DFT results

* Ta2Nb2Re3 (I4/mmm), (217) facet: DFT-PBEsol surface energy 3.47 J/m2
* Sr3HfV2O9 (P-3m1), (10-10) facet: DFT-r2SCAN surface energy 0.92 J/m2
* FrPbF3 (R3m), (10-11) facet: r²SCAN+rVV10 surface energy 0.22 J/m2
* OsV2S6 (P63/mcm), (0001) surface: r²SCAN+rVV10 surface energy 0.18 J/m2
* ordered Mg0.5Cd0.5Sb2 (F222), (131) facet: r²SCAN+rVV10 (remark: may be polar) surface energy 0.56 J/m2
* ordered Cs2Te1.5S1.5 (P2_1), (001) facet: r²SCAN+rVV10 surface energy 0.27 J/m2
* LiIn2PTe2 (I-4m2), (116) facet: r²SCAN+rVV10 surface energy 0.53 J/m2
* ordered Ga0.5Al1.5S3 (Pc), (110) facet: DFT-r2SCAN surface energy 0.53 J/m2
* Li2O (P4_2/mnm), (101) facet: DFT-r2SCAN surface energy 0.92 J/m2
* PdAlSi (F-43m), (110) facet: DFT-r2SCAN surface energy 1.41 J/m2
* WB6O12 (R-3), (02-21) facet: DFT-r2SCAN surface energy 0.41 J/m2
* ordered Ge0.5Si0.5B19As19 (P1), (01-11) facet: DFT-r2SCAN (remark: may be polar) surface energy 1.67 J/m2
* KTlSc4Te8 (C2/m), (001) facet: DFT-PBEsol surface energy 0.14 J/m2
* Mo4N3H (P6_3/mmc), (30-31) facet: DFT-PBEsol surface energy 2.33 J/m2
* Zn(OH)2·H2O (R3), (2-1-13) facet: DFT-r2SCAN (remark: perhaps lowered by a distortion) surface energy 0.33 J/m2
* KAu8Ga14 (P-3m1), (0001) facet, another cut: DFT-r2SCAN surface energy 0.53 J/m2